zinc-blende AlP in F-43m, Sb on P's site by DD-RSH-CAM → distance from the Sb atom to its nearest neighbour, Al (charge +1) 2.58 Å, displacement of the Sb atom from the lattice site (charge +1) 0.07 Å